Calculated properties

ThSi2-type BaGe$_{2}$(101) slab (I4$_{1}$/amd) / r²SCAN / surface energy σ: 0.61 J m-2
SrSc3Te6 (C2/m), (10-1) surface / GGA-PBEsol / surface energy σ: 0.40 J m-2
Rh$_{8}$La$_{3}$Ca(01$\bar{1}$5) slab (R3m) / r²SCAN / surface energy σ: 1.58 J m-2
chalcopyrite SnBeP$_{2}$(100) slab / r²SCAN / surface energy σ: 0.99 J m-2
Bi$_{2}$Al$_{4}$InSb$_{3}$(110) slab (C2) / r2SCAN+rVV10 / surface energy σ: 0.69 J m-2
ZnBaBr$_{4}$(102) slab (Pnna) / r²SCAN / surface energy σ: 0.21 J m-2
HfSi2 (Fddd), (100) surface / r²SCAN / surface energy σ: 1.71 J m-2
Ti3TaN4 (Pm-3m), (100) surface / GGA-PBEsol / surface energy σ: 1.55 J m-2
Al$_{2}$IrRu$_{2}$CoTi$_{2}$(01$\bar{1}$8) slab (R3m), spin polarisation off / GGA-PBEsol / surface energy σ: 2.79 J m-2
Y2(CN2)3 (C2/m), (100) surface / r²SCAN / surface energy σ: 0.47 J m-2
ZnBaI$_{4}$(30$\bar{1}$) slab (P2$_{1}$/c) / r²SCAN / surface energy σ: 0.10 J m-2
Na$_{5}$C$_{8}$S$_{2}$(001) slab (Imm2), same facet, different termination / r²SCAN / surface energy σ: 0.22 J m-2
MnCr$_{3}$B$_{8}$(10$\bar{1}$) slab (Pm) / r²SCAN / surface energy σ: 2.27 J m-2
aragonite (CaCO$_{3}$), (102) surface / r²SCAN / surface energy σ: 0.56 J m-2 [measured: CaCO3 (R-3c): surface energy 0.23 J/m² (experimental)]
SnLi$_{3}$Ge$_{2}$(001) slab (I4$_{1}$/a) / r2SCAN+rVV10 / surface energy σ: 0.68 J m-2
MgZnSi2N4 (P21), (201) surface / r²SCAN / surface energy σ: 2.23 J m-2
Be$_{3}$ZnSe$_{4}$(310) slab (P$\bar{4}$3m) / r2SCAN+rVV10 / surface energy σ: 0.92 J m-2
Na2GaAlSn4 (P21), (130) surface / r²SCAN (remark: may be polar) / surface energy σ: 0.60 J m-2
Cd$_{2}$Cs$_{4}$GeSiTe$_{8}$(110) slab (P$\bar{4}$2m) / r2SCAN+rVV10 / surface energy σ: 0.26 J m-2
Ga$_{3}$SiAs$_{3}$(01$\bar{1}$2) slab (R3) / r²SCAN / surface energy σ: 0.86 J m-2
CuGaGeSiP4 (I-4), (116) surface / r²SCAN (remark: may be polar) / surface energy σ: 1.11 J m-2
Si2O3Se (Ima2), (001) surface / r2SCAN+rVV10 / surface energy σ: 1.06 J m-2
CsKSb (R-3m), (10-14) surface / r2SCAN+rVV10 / surface energy σ: 0.34 J m-2
FeTe$_{2}$(100) slab (Pa$\bar{3}$) / r²SCAN / surface energy σ: 0.31 J m-2